DFT results

Within r2SCAN+rVV10, the reaction HfBr2* + 2 F* → HfF2Br2(g) at the added Hf atom (originally bonded to 6 F) on (100) HfF4 with one additional HfF4 unit (cell area 1.52 nm²) (remark: not checked against measurements) is found to have an energy cost of releasing the etch product from the surface into the gas phase of 1.94 eV.
Na on Ga's site in wurtzite GaN [P63mc] (charge 0, spin 1, about Cs symmetry, nucleus: N with 3 Ga at 1.87 to 1.88 Å and 1 Na at 2.18 Å, 3.64 Å from the atom with the most spin) was studied in HSE06, where its nitrogen-14 hyperfine interaction tensor eigenvalue closest to zero equals 0.25 MHz, its intermediate-magnitude principal value of the ¹⁴N hyperfine tensor equals 0.51 MHz, its largest-magnitude principal component of the nitrogen-14 hyperfine interaction equals 4.72 MHz and its core-polarization contribution to the ¹⁴N isotropic hyperfine coupling constant equals -1.53 MHz.
Within r2SCAN+rVV10, the etch step (*O)3SiF + CF2(g) → (*O)2SiF-CF2-*O (CF2 inserting into the Si-O back bond) on α-cristobalite SiO2(101) with 4.9 F per nm² (1.63 nm² cell) (remark: not checked against measurements) is found to have an energy change on adsorption of the intact reactant (negative if bound) of -0.25 eV and a ΔE (separated reactants → product) of -0.74 eV.
an isolated pair of neutral Ti and Rb atoms (lowest electronic state found, relative to the separate atoms) was studied in scalar-relativistic LDA (remark: not checked against measurements), where its interaction energy at a separation of 2 Å equals 1.486 eV, its interaction energy at a separation of 2.2 Å equals 0.254 eV, its interaction energy at a separation of 2.4 Å equals -0.321 eV, its interaction energy at a separation of 2.6 Å equals -0.668 eV and its interaction energy at a separation of 2.8 Å equals -0.893 eV.
Within r2SCAN, Si substituting for Al at the Σ5 (210)[001] symmetric tilt grain boundary in L12 Al3Sc (substituting for Al 3.9 Å from the boundary plane, one solute atom per 1.12 nm²) (remark: not checked against measurements) is found to have a segregation energy relative to a substitutional site in bulk Al3Sc (negative = favorable segregation) of -0.08 eV.
Within HSE06, interstitial C in diamond-cubic Ge [Fd-3m] (at the measured lattice, charge +1, C2v symmetry) is found to have a length of the shortest C–Ge bond at the defect center in a supercell of 64 lattice sites with single-k-point sampling of 1.848 Å.
gaseous Co(OAc) (name: (acetato)cobalt) was studied in CCSD(T)//ωB97X-D3(BJ) (remark: not checked against measurements), where its vertical detachment energy of the isomerized anion equals 2.00 eV.
Within optB88-vdW//r2SCAN+rVV10, HfCl4 adsorbed on a full inhibitor layer of trimethoxy(propyl)silane (bound by Si(nPr)(OMe)3 → SiC5H13O2* + CH3O*; 1.3 per nm²) on clean C54-TiSi2(001) surface (supercell area of 1.57 nm²) (remark: not checked against measurements; the slab has a lower form) is found to have a molecular adsorption energy (negative if bound) of -1.40 eV.
Within B3LYP-D4/C-PCM with 12 explicit outer waters, aqueous [Ga(C3H2O4)2(H2O)2]⁻ (octahedral, singlet, ligand bound by 4 carboxyl O; ligand, in any protonation state: malonate) is found to have a mean gallium–carboxyl oxygen bond length of 1.972 Å, a Ga–water bond distance (avg.) of 2.009 Å, a number of hydrogen bonds accepted from the solute by outer-shell water molecules of 4 and a number of hydrogen bonds accepted from outer-sphere water molecules of 8.
An oxygen-site vacancy in sinoite (Si2N2O) (charge -1, spin 1/2, about C1 symmetry, nucleus: N with 3 Si at 1.71 to 1.83 Å, 3.52 Å from the atom with the most spin) was studied in HSE06, where its nitrogen-14 hyperfine interaction tensor eigenvalue closest to zero equals 29.9 MHz, its intermediate-magnitude principal value of the ¹⁴N hyperfine tensor equals 30.1 MHz, its largest-magnitude principal component of the nitrogen-14 hyperfine interaction equals 34.1 MHz and its core-polarization contribution to the ¹⁴N isotropic hyperfine coupling constant equals -0.72 MHz.
Within LDA + Landauer transport, the bcc Mo(110) / 45.5 O atoms per nm² / hcp Ru(0001) junction (listed from the bottom up, matched at 14:15 surface cells, strained by up to 1.4%, each crystal's close-packed rows turned from the last one's by 11°) (remark: the same calculation in r2SCAN missed its lab check on sharp joins of pure metals; an idealized interface; its magnetic state is unsure; a lower structure may exist) is found to have a spin-up resistance-area product of 12.7 fΩ m² and a spin-down RA product of 12.7 fΩ m².
Within r2SCAN with a full core hole, the mean spectrum of 32 random O atoms in amorphous In-Ga-Zn-O (In:Ga:Zn = 4:2:3) (non-defective, convolved with a 1 eV broadening function, energies calibrated using the peak observed for ZnO) (remark: not checked against measurements; a learned potential made the glass) is found to have a X-ray absorption cross section at the single peak of the oxygen K edge of 0.86 Mb.
an isolated pair of neutral Ge and W atoms (lowest electronic state found, head-on collision, by centre-of-mass energy) was studied in scalar-relativistic Hartree-Fock (remark: not checked against measurements), where its apsis of the collision at 300 eV equals 0.893 Å, its apsis of the collision at 1000 eV equals 0.664 Å and its apsis of the collision at 3000 eV equals 0.4898 Å.
the gas-phase reaction Be(OEt)2 → Be(OH)(OEt) + C2H4 was studied in CCSD(T)//PBE0-D3(BJ) (remark: not checked against measurements), where its enthalpy of activation at 298 K (one step) equals 272.5 kJ/mol.
Within scalar-relativistic r2SCAN, a single gas-phase pair of neutral H and Cd atoms (lowest-energy state found, separate α and β spatial orbitals) is found to have a mean-square total spin ⟨S²⟩ at a distance of 0.05 Å of 0.76, a mean-square total spin ⟨S²⟩ at a distance of 0.07 Å of 0.76, a mean-square total spin ⟨S²⟩ at a distance of 0.1 Å of 0.76, a mean-square total spin ⟨S²⟩ at a distance of 0.125 Å of 0.76, a mean-square total spin ⟨S²⟩ at a distance of 0.15 Å of 0.76 and a mean-square total spin ⟨S²⟩ at a distance of 0.2 Å of 0.76.
perovskite SrTiO3 with 1 La for Sr and 1 Al for Ti in 4 formula units (lowest arrangement found, (001) film at +1% biaxial strain, space group P1) was studied in PBEsol (remark: not checked against measurements; for one orientation of the dopants), where its strain energy referenced to the fully relaxed, stress-free cell equals 17.0 meV per formula unit and its ½(σ_11 + σ_22) in the film plane (positive when tensile) equals 3.5 GPa.
a substitutional Cu atom in the top layer of Ir(111) was studied in rev-vdW-DF2, where its Δz of Cu from the topmost clean-surface atoms (positive outward) equals 0.09 Å, its off-site displacement of Cu equals 0.09 Å, its nearest Cu–Ir separation equals 2.75 Å, its partial charge on Cu from Bader analysis equals 0.27 e and its greatest distance moved by a host atom equals 0.03 Å.
Within r2SCAN on r2SCAN+rVV10 geometries, a surface Al atom (bonded to 3 O, and to F of the adsorbate; 0.3 Å above the adsorbate-free surface's top heavy atom) beside intact adsorbed SiF4 on bare alpha-Al2O3 (0001) (θ = 0.73 nm⁻²) (remark: partly dissociated, with a bond stretched by over 18%; a bond of the surface opens) is found to have a Q_Bader of Al (ground state) of 2.49 e and a Q_Bader of Al (final state, incl. core-hole charge) of 2.98 e.
Within vdW-DF2, N2O adsorbed on bare cubic TaN(100), distorted (coverage 0.65 per nm², reacted: split into N2 (on Ta) and O (on Ta), 1 N-O bond opened) (remark: the same calculation in r2SCAN+rVV10 missed its lab check; the thin slab distorts; the surface is metastable, as it has a lower form; other products may be lower) is found to have a reaction energy for chemisorption from the gas, with reaction at the surface (negative = exothermic) of -5.72 eV.
gaseous HfS (name: hafnium monosulfide) was studied in PBE0-D3(BJ)//ωB97X-D3(BJ) (remark: not checked against measurements; includes a large, rough spin-orbit shift), where its E(neutral) − E(anion) with both at the neutral equilibrium geometry equals 1.18 eV, its adiabatic EA equals 1.26 eV and its first VDE of the corresponding monoanion equals 1.41 eV.
the aqueous [Ni(C2O4)(H2O)4] complex (octahedral, triplet, ligand bound by 2 carboxyl O; ligand, in any protonation state: oxalate) was studied in ωB97M-V/SMD//B3LYP-D4 with 12 explicit outer waters, where its summed IAO partial charge of the outer waters equals 0.11 e.
The reaction Si2H6(g) + Cl* → SiH3* + SiH3Cl(g) (exchange with a surface group; the two bonds swap partners) at a surface Si atom that is rebonded to a step on chlorine-terminated Si(001)-2×1 surface with SB steps in the rebonded configuration (surface supercell of 4.73 nm²) was studied in HSE06-D3(BJ)//r2SCAN+rVV10 with a CCSD(T) cluster correction (remark: not checked against measurements), where its transition-state energy relative to the adsorbed state equals 2.48 eV and its TS energy vs. separated reactants equals 2.11 eV.
the gas-phase dissociation Ir(acac)(C4H6)⁺ → Ir(acac)⁺ + 1,3-C4H6 (acac: acetylacetonato, ligand: butadiene) was studied in ωB97M-V//ωB97X-D3(BJ) (remark: not checked against measurements; includes a large, rough spin-orbit shift), where its E_diss at 0 K equals 3.90 eV.
dissociative electron ionisation of an isolated Ga(O)H molecule giving neutral GaH, O⁺ and 2 outgoing electrons was studied in r2SCAN-D4//ωB97X-D3(BJ) (remark: not checked against measurements), where its 0 K thermochemical threshold energy equals 18.25 eV.